formula & system & functional & remark & stable charge with the Fermi level at the VBM of 4H-SiC [e] & stable charge with the Fermi level at the CBM of 4H-SiC [e] \\
\hline
O on C's site near the interface of SiO2 on the polar faces of 4H-SiC & 3.6 Å into the 4H-SiC from interface 2, the C face, (000-1), of 4H-SiC against SiO2, at a site bonded to 4 Si & DFT-HSE06 & one site in one model; shallow levels aren't counted & 2 & 0.00 \\